Computed values

r2SCAN predicts that ReSi in P213, no. 198 has an energy of formation of -0.3 eV per atom. Measurements on it find a formation enthalpy of -52.7 kJ/mol, or -0.273 eV/atom (cubic, 298 K, uncertainty 20.9 kJ/mol). r2SCAN gives OsTa2B2 in P4/mnc, no. 128 an energy of formation of -0.7 eV per atom. r2SCAN predicts that Al2GeTe in P-4m2, no. 115 has an energy of formation of -0.3 eV per atom. r2SCAN predicts that Ba18Sr35ZnO54 in P1 has an energy of formation of -2.8 eV per atom.